[RPBE//rev-vdW-DF2] reaction Ru(Me-amd)(CO)* → Ru(Me-amd)* + CO* on Ru(10-15), Me-amd: N,N'-dimethylacetamidinate (remark: this method puts whole depositions too far uphill): reaction energy relative to isolated adsorbed species, without coadsorbate interactions = 0.10 eV
[rev-vdW-DF2] the reaction N(CH3)2* → CH3NCH2* + H* on Mo(321) (remark: not checked against measurements): reaction energy relative to isolated adsorbed species, without coadsorbate interactions = -0.34 eV